HgCd2Se2S(110) surface (space group #36) by HSE06, as a correction to r2SCAN+rVV10 -> ionization energy (HSE06) 6.12 eV, HSE06 electron affinity of the most stable surface 4.93 eV
La5Ge4(031) surface (space group #62) by r2SCAN+rVV10 -> work function φ 3.0 eV
La6Pb3N2 (space group #139) by DFT (r2SCAN) -> total magnetic moment per atom 0.0 μB/atom
Cs4BaI6(12-32) surface (space group #167) by r2SCAN+rVV10 -> E_surf 0.2 J m-2
Sc2NbB6(11-21) surface (space group #191) by BEEF-vdW, on RPBE's structures -> adsorption energy ΔE_O calculated with the BEEF-vdW functional -2.63 eV
BaSe2S (space group #113) by r2SCAN+rVV10 -> crystallographic density Dx 4.94 g/cm^3, energy relative to competing phases 53 meV atom⁻¹, cohesive energy 3.90 eV per atom
BeAl2GeN4 (space group #121) by hybrid DFT (HSE06) -> calculated VBM–CBM gap 4.5 eV
BiIn2Te3 (space group #71), Br_{i} defect by r2SCAN+rVV10 (remark: with one In atom pushed out of its site) -> volume change on inserting one Br atom 54.3 Å^3